{"compound": "α-cristobalite SiO2(101) with 4.9 single silanols per nm²", "system": "band of the bend of OH bonded to Si (the higher in wavenumber of 2 such; one mode per cell) at the reacting site after the step O-HfCl3* + NH3 → O-HfCl2(NH2)* + HCl (earlier: HfCl4 binds at O-H and loses Cl as HCl), 1.6 nm² cell", "method": "rev-vdW-DF2", "remark": "not checked against measurements; the product may have lower forms", "infrared intensity (per cell, field normal to the surface) [km/mol]": 15}
{"compound": "(2×1) reconstruction of clean Si(001)", "system": "band of the scissor of SiH2 bonded to C and Si (one mode per cell) at the reacting site after the step SiH3CH3(g) → SiH2CH3* + H* (at the two atoms of one dimer (bare Si and bare Si)), supercell cross-section 2.4 nm²", "method": "rev-vdW-DF2", "remark": "not checked against measurements; the product may have lower forms", "infrared intensity (per cell, field normal to the surface) [km/mol]": 0.2}